First-principles data

Compound, Space group, Functional, Remark, E_f [eV per atom]
AuCuNiPt₃Co₂, P1̄, r2SCAN, doubtful: it includes the strain energy of another functional's geometry, -0.04
Ti₆ZrGe₄, R3̄m, PBEsol, -, -0.69
In₃PdSc₄, P4/mmm, SevenNet-l3i5 (machine-learned potential), -, -0.57
AuLuSi, P6̄m2, r²SCAN+SOC, doubtful: it includes the strain energy of another functional's geometry, -0.87